TlBi₂In₃S₉ (thallium bismuth indium sulfide) in P2₁/m; r²SCAN; total magnetic moment per atom 0.0 μB/atom
Cs₁₂Ag₅BiCuTa₅Te₂₄ in F222; r2SCAN+rVV10; total magnetic moment per atom 0.0 μB/atom
Co₂As₂TeSe in P2₁; r2SCAN+rVV10; total magnetic moment per atom 0.0 μB/atom
intermetallic Hf₂RuOs in Fm-3m; r²SCAN; total magnetic moment per atom 0.0 μB/atom
PdRuO₄ (palladium ruthenium oxide) in Cmmm; r²SCAN; total magnetic moment per atom 0.0 μB/atom
intermetallic Pd₃Au₇ in P-6; r²SCAN; total magnetic moment per atom 0.0 μB/atom
PbTiGeO₆ in P2₁/c; r2SCAN+rVV10; total magnetic moment per atom 0.0 μB/atom
Ni₃MnO₆ (nickel manganese oxide) in R3; HSE06; total magnetic moment per atom 0.1 μB/atom
lithium borocarbide (LiBC) in I4₁md; r²SCAN; total magnetic moment per atom 0.0 μB/atom
La₁₀Zn₆O₂₁ (lanthanum zinc oxide) in Ima2; r2SCAN+U; total magnetic moment per atom 0.0 μB/atom
NiRu₇B₁₆ (nickel ruthenium boride) in Imm2; r²SCAN; total magnetic moment per atom 0.0 μB/atom
KBaGaC6 in P-3m1; r2SCAN+rVV10; total magnetic moment per atom 0.0 μB/atom
B2 YRh in Pm-3m; r²SCAN; total magnetic moment per atom 0.0 μB/atom
BiAsO₃ in P2₁/c; HSE06; total magnetic moment per atom 0.0 μB/atom
AgIn3P2Se2 in P-4m2; HSE06+D3; total magnetic moment per atom 0.0 μB/atom
LaFe₂Si₂C in I4/mmm; PBEsol; total magnetic moment per atom 0.0 μB/atom
La₄AcNi₂Pd₂In in P2/m; r²SCAN; total magnetic moment per atom 0.0 μB/atom
(SF₆)(F₂) in P-1; r2SCAN+rVV10; total magnetic moment per atom 0.0 μB/atom
LaY3N4 in Pmn21; r²SCAN; total magnetic moment per atom 0.0 μB/atom
TlScSiS₄ in P2₁; r²SCAN; total magnetic moment per atom 0.0 μB/atom
Ga₁₇As₁₅ (gallium arsenide) in I-43m; r2SCAN+rVV10; total magnetic moment per atom 0.0 μB/atom
Zn3CoO4 in Pmn21; r2SCAN+U; total magnetic moment per atom 0.0 μB/atom
PrOs₂B₂ (praseodymium osmium boride) in Fddd; r²SCAN (remark: 4f moments left out); total magnetic moment per atom 0.0 μB/atom
TaMnSb (tantalum manganese antimonide) in F-43m; r²SCAN; total magnetic moment per atom 0.3 μB/atom